Compound, Case, Theory, Ground-state q_Bader(P) [e], P Bader charge variation ΔQ with respect to the perfect lattice [e]
gallium(III) phosphide, "Os dopant on a Ga site, charge +1, atom: P with 1 Os at 2.27 Å and 3 Ga at 2.41 Å, 2.3 Å from the defect", r²SCAN, -0.54, 0.26